{"compound": "solid C10H24B2N4 (SMILES CN(C)B(C#CB(N(C)C)N(C)C)N(C)C)", "system": "crystal of discrete molecules packed in P-1, 4 f.u. in the primitive cell", "method": "rev-vdW-DF2", "remark": "this method missed its lab check on differences between like compounds; this functional's sublimation energies depend on the pseudopotentials", "electronic sublimation energy (no vibrational corrections) [kJ/mol]": 126.0, "latent heat of sublimation at 298 K, estimated by subtracting 2RT from the static energy [kJ/mol]": 121.0, "energy cost of breaking up the lattice into free molecules without geometry relaxation [kJ/mol]": 129.4, "intramolecular energy change on going from the crystal conformation to the relaxed gas-phase conformation [kJ/mol]": -3.5}
{"compound": "solid Cr(C12H18)(CO)3 (C12H18 has SMILES Cc1c(C)c(C)c(C)c(C)c1C)", "system": "molecular solid, SG Pbca, 8 f.u./cell", "method": "r²SCAN+rVV10//rev-vdW-DF2", "remark": "the same calculation in rev-vdW-DF2 missed its lab check on differences between like compounds", "electronic sublimation energy (no vibrational corrections) [kJ/mol]": 132.3, "ΔH_sub(298 K) [kJ/mol]": 127.5}
{"compound": "sublimation of 2 mol of solid BiF5 to 1 mol of gaseous Bi2F10", "system": "chain structure, space group I4/m, 1 formula unit per primitive cell", "method": "r²SCAN-D4//rev-vdW-DF2", "remark": "the same calculation in rev-vdW-DF2 missed its lab check on differences between like compounds; the crystal's bond lengths may be wrong, to judge by measurements", "electronic sublimation energy (no vibrational corrections) [kJ/mol]": 111.6, "ΔH_sub(298 K) [kJ/mol]": 106.9}
{"compound": "solid Mo(iPr-amd)(C5Me5)(C3H9NSi) (C3H9NSi has SMILES C[Si](C)(C)[N-2])", "system": "crystal of discrete molecules packed in P21/c, 8 f.u. in the primitive cell", "method": "r²SCAN+rVV10//rev-vdW-DF2", "remark": "the same calculation in rev-vdW-DF2 missed its lab check on differences between like compounds", "electronic sublimation energy (no vibrational corrections) [kJ/mol]": 142.2, "latent heat of sublimation at 298 K, estimated by subtracting 2RT from the static energy [kJ/mol]": 137.3}
{"compound": "solid Ga(thd)3", "system": "molecular crystal, space group C2/c, 4 formula units per primitive cell, hypothetical packing copied from the Sc analogue, an ordered model of a disordered crystal", "method": "r²SCAN-D4//rev-vdW-DF2", "remark": "the same calculation in rev-vdW-DF2 missed its lab check on differences between like compounds", "electronic sublimation energy (no vibrational corrections) [kJ/mol]": 132.0, "latent heat of sublimation at 298 K, estimated by subtracting 2RT from the static energy [kJ/mol]": 127.0, "D4 dispersion contribution to the static sublimation energy [kJ/mol]": 103.9}
{"compound": "solid Er(C2H12B2N)3(thf) (C2H12B2N has SMILES [BH3-][N+]([BH3-])(C)C)", "system": "molecular crystal, space group Pca21, 8 formula units per primitive cell, an ordered model of a disordered crystal", "method": "PBE0-D4//rev-vdW-DF2", "remark": "the same calculation in rev-vdW-DF2 missed its lab check on differences between like compounds", "electronic sublimation energy (no vibrational corrections) [kJ/mol]": 114.6, "latent heat of sublimation at 298 K, estimated by subtracting 2RT from the static energy [kJ/mol]": 109.6, "D4 dispersion contribution to the static sublimation energy [kJ/mol]": 121.3}
{"compound": "solid La(C12H24N3)3 (C12H24N3 has SMILES CC(C)N=C([N-]C(C)C)N1CCCCC1)", "system": "molecular crystal, space group P-1, 2 formula units per primitive cell, hypothetical packing copied from the Ce analogue", "method": "PBE0-D4//rev-vdW-DF2", "remark": "the same calculation in rev-vdW-DF2 missed its lab check on differences between like compounds", "electronic sublimation energy (no vibrational corrections) [kJ/mol]": 151.9, "latent heat of sublimation at 298 K, estimated by subtracting 2RT from the static energy [kJ/mol]": 147.0, "D4 dispersion contribution to the static sublimation energy [kJ/mol]": 188.6}
{"compound": "solid Ru(C11H19Si)2 (C11H19Si has SMILES CC1(C)C=C[C-]([Si](C)(C)C)C=C1)", "system": "molecular crystal, space group P21/c, Z = 8 in the primitive cell, hypothetical structure based on the Fe analogue", "method": "rev-vdW-DF2", "remark": "this method missed its lab check on differences between like compounds; this functional's sublimation energies depend on the pseudopotentials", "electronic sublimation energy (no vibrational corrections) [kJ/mol]": 118.2, "latent heat of sublimation at 298 K, estimated by subtracting 2RT from the static energy [kJ/mol]": 113.3, "energy cost of breaking up the lattice into free molecules without geometry relaxation [kJ/mol]": 129.8, "intramolecular energy change on going from the crystal conformation to the relaxed gas-phase conformation [kJ/mol]": -11.5}
{"compound": "solid Cr(C9H12O3)(CO)3 (C9H12O3 has SMILES COc1cc(OC)cc(OC)c1)", "system": "crystal of discrete molecules packed in R3c, 2 f.u. in the primitive cell", "method": "r²SCAN-D4//rev-vdW-DF2", "remark": "the same calculation in rev-vdW-DF2 missed its lab check on differences between like compounds", "electronic sublimation energy (no vibrational corrections) [kJ/mol]": 130.6, "ΔH_sub(298 K) [kJ/mol]": 123.8, "D4 dispersion contribution to the static sublimation energy [kJ/mol]": 63.0}
{"compound": "solid Re(C6H5O)(CO)3 (C6H5O has SMILES [O-]C=C1C=CC=C1)", "system": "molecular crystal, space group P21/c, 4 formula units per primitive cell", "method": "r²SCAN-D4//rev-vdW-DF2", "remark": "the same calculation in rev-vdW-DF2 missed its lab check on differences between like compounds", "electronic sublimation energy (no vibrational corrections) [kJ/mol]": 105.1, "ΔH_sub(298 K) [kJ/mol]": 99.1, "D4 dispersion contribution to the static sublimation energy [kJ/mol]": 49.8}
{"compound": "the sublimation Ni3(hfac)6(s) → Ni3(hfac)6(g)", "system": "molecular crystal, space group P21/c, 4 formula units per primitive cell, an ordered model of a disordered crystal", "method": "r²SCAN-D4//rev-vdW-DF2", "remark": "the same calculation in rev-vdW-DF2 missed its lab check on differences between like compounds", "electronic sublimation energy (no vibrational corrections) [kJ/mol]": 175.9, "latent heat of sublimation at 298 K, estimated by subtracting 2RT from the static energy [kJ/mol]": 170.9, "D4 dispersion contribution to the static sublimation energy [kJ/mol]": 127.1}
{"compound": "solid Mg(C2H12B2N)2(dme) (C2H12B2N has SMILES [BH3-][N+]([BH3-])(C)C)", "system": "crystal of discrete molecules packed in C2/c, 4 f.u. in the primitive cell", "method": "r²SCAN-D4//rev-vdW-DF2", "remark": "the same calculation in rev-vdW-DF2 missed its lab check on differences between like compounds", "electronic sublimation energy (no vibrational corrections) [kJ/mol]": 111.9, "ΔH_sub(298 K) [kJ/mol]": 108.6, "D4 dispersion contribution to the static sublimation energy [kJ/mol]": 60.4}
{"compound": "solid Hf(C11H23N2)(C5Me5)(Me)2 (C11H23N2 has SMILES CCN=C([N-]C(C)(C)C)C(C)(C)C)", "system": "molecular lattice, sp. gr. P21/c, primitive-cell Z = 4, hypothetical packing borrowed from the Zr congener, ordered version of a disordered structure", "method": "rev-vdW-DF2", "remark": "this method missed its lab check on differences between like compounds; this functional's sublimation energies depend on the pseudopotentials", "electronic sublimation energy (no vibrational corrections) [kJ/mol]": 136.5, "latent heat of sublimation at 298 K, estimated by subtracting 2RT from the static energy [kJ/mol]": 131.6, "energy cost of breaking up the lattice into free molecules without geometry relaxation [kJ/mol]": 140.1, "intramolecular energy change on going from the crystal conformation to the relaxed gas-phase conformation [kJ/mol]": -3.6}
{"compound": "solid Ti(C10H24N2P)2(NMe2)2 (C10H24N2P has SMILES CN(C)P(=[N-])(C(C)(C)C)C(C)(C)C)", "system": "crystal of discrete molecules packed in P21/c, 4 f.u. in the primitive cell", "method": "r²SCAN-D4//rev-vdW-DF2", "remark": "the same calculation in rev-vdW-DF2 missed its lab check on differences between like compounds", "electronic sublimation energy (no vibrational corrections) [kJ/mol]": 130.7, "latent heat of sublimation at 298 K, estimated by subtracting 2RT from the static energy [kJ/mol]": 125.7, "D4 dispersion contribution to the static sublimation energy [kJ/mol]": 99.5}
{"compound": "sublimation Ga2(C6H15OSi)4H2(s) → Ga2(C6H15OSi)4H2(g) (C6H15OSi has SMILES CC(C)(C)[Si](C)(C)[O-])", "system": "molecular crystal, space group Pbcn, 4 formula units per primitive cell, hypothetical packing copied from the Al analogue", "method": "r²SCAN+rVV10//rev-vdW-DF2", "remark": "the same calculation in rev-vdW-DF2 missed its lab check on differences between like compounds", "electronic sublimation energy (no vibrational corrections) [kJ/mol]": 157.9, "latent heat of sublimation at 298 K, estimated by subtracting 2RT from the static energy [kJ/mol]": 153.0}
{"compound": "solid W(C11H19N2)2(NtBu)O (C11H19N2 has SMILES CC(C)(C)c1cc(C(C)(C)C)[n-]n1)", "system": "molecular crystal, space group P-1, Z = 2 in the primitive cell, hypothetical structure based on the Mo analogue", "method": "r²SCAN+rVV10//rev-vdW-DF2", "remark": "the same calculation in rev-vdW-DF2 missed its lab check on differences between like compounds", "electronic sublimation energy (no vibrational corrections) [kJ/mol]": 165.5, "latent heat of sublimation at 298 K, estimated by subtracting 2RT from the static energy [kJ/mol]": 160.5}
{"compound": "sublimation Zn4(C5H9O2)4(Et)4(s) → Zn4(C5H9O2)4(Et)4(g) (C5H9O2 has SMILES [O-]CC1CCCO1)", "system": "crystal of discrete molecules packed in I41/a, 2 f.u. in the primitive cell", "method": "PBE0-D4//rev-vdW-DF2", "remark": "the same calculation in rev-vdW-DF2 missed its lab check on differences between like compounds", "electronic sublimation energy (no vibrational corrections) [kJ/mol]": 159.1, "ΔH_sub(298 K) [kJ/mol]": 157.8, "D4 dispersion contribution to the static sublimation energy [kJ/mol]": 186.2}
{"compound": "solid C10H16N2S4Te (SMILES S=C(S[Te]SC(=S)N1CCCC1)N1CCCC1)", "system": "crystal of discrete molecules packed in P21/c, 4 f.u. in the primitive cell", "method": "r²SCAN-D4//rev-vdW-DF2", "remark": "the same calculation in rev-vdW-DF2 missed its lab check on differences between like compounds", "electronic sublimation energy (no vibrational corrections) [kJ/mol]": 160.4, "latent heat of sublimation at 298 K, estimated by subtracting 2RT from the static energy [kJ/mol]": 155.4, "D4 dispersion contribution to the static sublimation energy [kJ/mol]": 89.8}
{"compound": "solid MnSn(C12H26N2)(C5H5)(CO)2 (C12H26N2 has SMILES CC([N-]C(C)(C)C)C(C)[N-]C(C)(C)C)", "system": "molecular crystal, space group P21/c, 4 formula units per primitive cell, an ordered model of a disordered crystal", "method": "r²SCAN+rVV10//rev-vdW-DF2", "remark": "the same calculation in rev-vdW-DF2 missed its lab check on differences between like compounds", "electronic sublimation energy (no vibrational corrections) [kJ/mol]": 150.3, "latent heat of sublimation at 298 K, estimated by subtracting 2RT from the static energy [kJ/mol]": 145.3}
{"compound": "bulk solid FeMn2(CO)14", "system": "crystal of discrete molecules packed in C2/m, 2 f.u. in the primitive cell", "method": "rev-vdW-DF2", "remark": "this method missed its lab check on differences between like compounds; this functional's sublimation energies depend on the pseudopotentials", "electronic sublimation energy (no vibrational corrections) [kJ/mol]": 106.2, "ΔH_sub(298 K) [kJ/mol]": 101.4, "energy cost of breaking up the lattice into free molecules without geometry relaxation [kJ/mol]": 110.8, "intramolecular energy change on going from the crystal conformation to the relaxed gas-phase conformation [kJ/mol]": -4.6}
{"compound": "solid Cr(C11H12O)(CO)3 (C11H12O has SMILES C=C(C)C1Cc2ccccc2O1)", "system": "crystal of discrete molecules, P43212, 8 f.u. per primitive cell", "method": "r²SCAN-D4//rev-vdW-DF2", "remark": "the same calculation in rev-vdW-DF2 missed its lab check on differences between like compounds", "electronic sublimation energy (no vibrational corrections) [kJ/mol]": 117.4, "latent heat of sublimation at 298 K, estimated by subtracting 2RT from the static energy [kJ/mol]": 112.5, "D4 dispersion contribution to the static sublimation energy [kJ/mol]": 65.4}